Calculated properties

Within DFT (PBEsol), a (110) slab of TaNiAl2 (roughly 8 angstroms thick, using the ordered phase's crystallographic axes) is found to have a DOS near E_F (about ±0.2 eV) of 0.508 states/eV per atom.
A (001) slab of Ta2W (≈10 Å thick, Ta → Ti substitution at the outermost Ta sites) was studied in HSE06 hybrid DFT, where its DOS near E_F (about ±0.2 eV) equals 0.605 states/eV per atom.
The (001) surface plane of TiTaMo2 (#63) (film 6.7 angstroms in thickness) was studied in WC, where its DOS near E_F (about ±0.2 eV) equals 1.062 states/eV per atom.
Within HSE12, the (010) surface plane of SnGeTe3 (#46) (film 6.3 angstroms in thickness) is found to have a DOS near E_F (about ±0.2 eV) of 0.109 states/eV per atom.
Within HSE06 hybrid DFT, a (101) slab of Mg2HfZn3 (~12 Å slab cut parallel to {310} of the cubic parent structure, with In occupying the outermost Mg sites) is found to have a DOS near E_F (about ±0.2 eV) of 0.470 states/eV per atom.
Within r2SCAN meta-GGA, the (10-10) surface plane of TiNb2Ru3 (#164) (film 7.6 angstroms in thickness) is found to have a DOS near E_F (about ±0.2 eV) of 0.759 states/eV per atom.
The (11-20) surface plane of Mg4Ag3Ge (#166) (film 7.0 angstroms in thickness) was studied in HSE06 hybrid DFT (remark: doubtful), where its DOS near E_F (about ±0.2 eV) equals 0.229 states/eV per atom.
Within r2SCAN meta-GGA, the (11-20) surface plane of La2PdAgGe2 (#187) (film 4.4 angstroms in thickness) is found to have a DOS near E_F (about ±0.2 eV) of 0.962 states/eV per atom.
The (11-20) surface plane of Hf3TiBi2P2 (#156) (film 3.8 angstroms in thickness) was studied in HSE06 hybrid DFT, where its DOS near E_F (about ±0.2 eV) equals 0.400 states/eV per atom.
Within HSE06 hybrid DFT, the (100) surface plane of Sc2SbSe (#62) (film 16.9 angstroms in thickness) is found to have a DOS near E_F (about ±0.2 eV) of 0.338 states/eV per atom.
Within N12, the (11-20) surface plane of LaPtAs (#187) (film 10.8 angstroms in thickness) is found to have a DOS near E_F (about ±0.2 eV) of 0.429 states/eV per atom.
Within HSE06 hybrid DFT, the (110) surface of Y3Au2Ga (P4/mmm) (5.0 Å film) is found to have a DOS near E_F (about ±0.2 eV) of 1.020 states/eV per atom.